DFT results

formula, system, method, remark, "common logarithm of the preexponential factor A in s⁻¹ (T = 900 °C, zero-point contribution included)"
porous organosilicate glass (SiCOH) with two methyl groups to three Si (modelled as Si27C18O45H54), "reaction Si-O + NH3 → Si-NH2 + H-O of one molecule with one Si-O bond, at one 1.64 Å bond picked for a low transition state, with the attacked Si bonded to 3 O and 1 C, and the leaving O to 2 Si at an angle of 131° to the bond", transition-state theory on r²SCAN+rVV10, not checked against measurements; the glass is a bond-switching model; no tunnelling or back reaction, 10.9